Simulation summary

BLYP run on In4NP2As (Pmm2), S substituting for N, 1 in 4 finished: density of states N(E) averaged over approximately E_F ± 0.4 eV = 0.112 states/eV per atom
DFT-PBEsol run on orthorhombic Mg₂FeO₄ (Fddd), neutral Mg monovacancy, supercell size: 28 atoms (remark: doubtful: it relaxed to a cell whose proportions differ from the given one's by over 8%) finished: density of states N(E) averaged over approximately E_F ± 0.4 eV = 0.403 states/eV per atom, DOS spin polarization near E_F = 76.88 %, total spin magnetic moment of the cell = 14 μB, largest on-site spin moment = 2.914 μB
OFR2 run on Ta4Ir (I4/m), Co substituting for Ir, 1 in 5 finished: density of states N(E) averaged over approximately E_F ± 0.4 eV = 0.721 states/eV per atom
DFT (r2SCAN) run on hexagonal CaIn₃ (P6₃/mmc), Hf atom occupying a Ca lattice site, 1/6 substitution finished: density of states N(E) averaged over approximately E_F ± 0.4 eV = 0.446 states/eV per atom
hybrid DFT (HSE06) run on trigonal Sc₃Pd₂Cu (P3̄m1), Zr atom occupying a Sc lattice site (next to 1 Cu and 7 Pd), 1/18 substitution finished: density of states N(E) averaged over approximately E_F ± 0.4 eV = 0.540 states/eV per atom
DFT (r2SCAN) run on Ru2RhCo2Al5 (P1) finished: density of states N(E) averaged over approximately E_F ± 0.4 eV = 0.406 states/eV per atom
HSE12s run on rhombohedral Sc₄Ru₂GaSn (R3̄m), As atom occupying a Sn lattice site, 1/4 substitution finished: density of states N(E) averaged over approximately E_F ± 0.4 eV = 0.400 states/eV per atom
DFT (r2SCAN) run on cubic NiAl (P2₁3) finished: density of states N(E) averaged over approximately E_F ± 0.4 eV = 0.370 states/eV per atom